First-principles data

When HgAsS2 in C2, #5 is calculated with r²SCAN+rVV10, the nearest-neighbour As–S distance is 2.25 Å and the nearest-neighbour Hg–S distance is 2.40 Å.
When rock salt NdSb is calculated with r²SCAN+rVV10, the nearest-neighbour Nd–Sb distance is 3.18 Å.
When BaAg2IrBr8 in P-1 is calculated with r²SCAN+rVV10, the nearest-neighbour Ir–Br distance is 2.46 Å, the nearest-neighbour Ag–Br distance is 2.68 Å and the nearest-neighbour Ba–Br distance is 3.22 Å.
When HgZnPdF6 in P-31c, #163 is calculated with r2SCAN meta-GGA, the nearest-neighbour Zn–F distance is 2.03 Å, the nearest-neighbour Pd–F distance is 2.17 Å and the nearest-neighbour Hg–F distance is 2.32 Å.
When VHI4 in C2/c, #15 is calculated with r²SCAN+U+rVV10, the nearest-neighbour H–I distance is 1.92 Å and the nearest-neighbour V–I distance is 2.74 Å.
When AgInAlSe4 in I-4, #82 is calculated with r²SCAN+rVV10, the nearest-neighbour Al–Se distance is 2.40 Å, the nearest-neighbour Ag–Se distance is 2.59 Å and the nearest-neighbour In–Se distance is 2.60 Å.
When LiCuCoF6 in P4_2nm, #102 is calculated with r²SCAN+U, the nearest-neighbour Co–F distance is 1.86 Å, the nearest-neighbour Cu–F distance is 1.90 Å and the nearest-neighbour Li–F distance is 1.93 Å.
We ran r2SCAN meta-GGA on Ru5PtAl6 in Immm and found that its nearest-neighbour Ru–Al distance is 2.55 Å and its nearest-neighbour Pt–Al distance is 2.63 Å.
When Li2TeBr6 in P-31m, #162 is calculated with r²SCAN+rVV10, the nearest-neighbour Li–Br distance is 2.72 Å and the nearest-neighbour Te–Br distance is 2.72 Å.
We ran r2SCAN meta-GGA on Pd3AuZn8 in C2/m, #12 and found that its distance between nearest zinc atoms is 2.48 Å, its nearest-neighbour Pd–Zn distance is 2.62 Å and its nearest-neighbour Au–Zn distance is 2.73 Å.
We ran r²SCAN+U on Co2P2O7 in P-1, #2 and found that its nearest-neighbour P–O distance is 1.52 Å and its nearest-neighbour Co–O distance is 2.05 Å.
When Ba2Sr2Sn15 in R-3m, #166 is calculated with r2SCAN meta-GGA, the distance between nearest tin atoms is 3.05 Å, the nearest-neighbour Sr–Sn distance is 3.24 Å and the nearest-neighbour Ba–Sn distance is 3.64 Å.
We ran r2SCAN meta-GGA on NbPd12In3 in P4/mmm, #123 and found that its nearest-neighbour Nb–Pd distance is 2.74 Å, its distance between nearest palladium atoms is 2.74 Å and its nearest-neighbour Pd–In distance is 2.80 Å.
We ran r2SCAN meta-GGA on SrPdCuGa2 in P4/nmm, #129 and found that its nearest-neighbour Cu–Ga distance is 2.52 Å, its nearest-neighbour Pd–Ga distance is 2.54 Å and its nearest-neighbour Sr–Cu distance is 3.24 Å.
When Na2LaCeTi4O12 in C2, #5 is calculated with r²SCAN+U, the nearest-neighbour Ti–O distance is 1.94 Å, the nearest-neighbour Ce–O distance is 2.39 Å, the nearest-neighbour La–O distance is 2.42 Å and the nearest-neighbour Na–O distance is 2.42 Å.
When RbOs3O9 in P6/mmm is calculated with r2SCAN meta-GGA, the nearest-neighbour Os–O distance is 1.86 Å and the nearest-neighbour Rb–O distance is 3.21 Å.
We ran r²SCAN+U on SrCaNiF6 in P-31c, #163 and found that its nearest-neighbour Ni–F distance is 2.02 Å, its nearest-neighbour Ca–F distance is 2.24 Å and its nearest-neighbour Sr–F distance is 2.44 Å.
When BaRhPdAl5 in Imm2, #44 is calculated with r2SCAN meta-GGA, the nearest-neighbour Rh–Al distance is 2.34 Å, the nearest-neighbour Pd–Al distance is 2.38 Å and the nearest-neighbour Ba–Pd distance is 3.48 Å.
When Cs4RbCd3F12 in Im-3m is calculated with r2SCAN meta-GGA, the nearest-neighbour Cd–F distance is 2.06 Å, the nearest-neighbour Rb–F distance is 2.54 Å and the nearest-neighbour Cs–F distance is 3.26 Å.
When Ba2AgAuP2 in P-6m2, #187 is calculated with r²SCAN+rVV10, the nearest-neighbour Ag–P distance is 2.57 Å, the nearest-neighbour Au–P distance is 2.57 Å and the nearest-neighbour Ba–Au distance is 3.40 Å.
We ran r2SCAN meta-GGA on Na2Pd(SeO3)2 in C2/m and found that its nearest-neighbour Se–O distance is 1.65 Å, its nearest-neighbour Pd–O distance is 2.02 Å and its nearest-neighbour Na–O distance is 2.28 Å.
When BaMnS3 in C2/c, #15 is calculated with r2SCAN meta-GGA, the nearest-neighbour Mn–S distance is 2.34 Å and the nearest-neighbour Ba–S distance is 3.27 Å.
We ran r2SCAN meta-GGA on ZnMoO4·H2O in C2/c and found that its nearest-neighbour O–H distance is 0.98 Å, its nearest-neighbour Mo–O distance is 1.76 Å and its nearest-neighbour Zn–O distance is 2.00 Å.
We ran r2SCAN meta-GGA on Na3Cr2TiS6 in C2/m, #12 and found that its nearest-neighbour Cr–S distance is 2.43 Å, its nearest-neighbour Ti–S distance is 2.49 Å and its nearest-neighbour Na–S distance is 2.79 Å.
We ran r²SCAN+rVV10 on C6H8N3O9PPb in P-1, #2 and found that its nearest-neighbour O–H distance is 1.01 Å, its nearest-neighbour N–H distance is 1.05 Å, its nearest-neighbour C–H distance is 1.08 Å, its nearest-neighbour O–N distance is 1.23 Å, its nearest-neighbour C–N distance is 1.34 Å and its nearest-neighbour P–O distance is 1.50 Å.
When Zr3Pd4Cu2 in C2/m is calculated with r2SCAN meta-GGA, the distance between nearest copper atoms is 2.65 Å and the nearest-neighbour Zr–Pd distance is 2.72 Å.
When PdPtTe3 in R-3, #148 is calculated with r²SCAN+rVV10, the nearest-neighbour Pt–Te distance is 2.69 Å and the nearest-neighbour Pd–Te distance is 2.71 Å.
When Ca2Pd2Sn in Fdd2, #43 is calculated with r2SCAN meta-GGA, the nearest-neighbour Pd–Sn distance is 2.64 Å and the nearest-neighbour Ca–Pd distance is 3.04 Å.
We ran r2SCAN meta-GGA on AgAu7Ga2Sn2 in I4/mmm and found that its nearest-neighbour Au–Ga distance is 2.48 Å, its nearest-neighbour Ag–Au distance is 2.80 Å and its nearest-neighbour Au–Sn distance is 2.83 Å.
When Mg4Pd3Pt in R-3m, #166 is calculated with r2SCAN meta-GGA, the nearest-neighbour Mg–Pd distance is 2.72 Å and the nearest-neighbour Mg–Pt distance is 2.72 Å.
We ran r²SCAN+rVV10 on Na2Sn(OH)6 in R-3 and found that its nearest-neighbour O–H distance is 0.97 Å, its nearest-neighbour Sn–O distance is 2.07 Å and its nearest-neighbour Na–O distance is 2.36 Å.
We ran r2SCAN meta-GGA on SrAgAl2 in Cmcm, #63 and found that its nearest-neighbour Ag–Al distance is 2.62 Å and its nearest-neighbour Sr–Ag distance is 3.23 Å.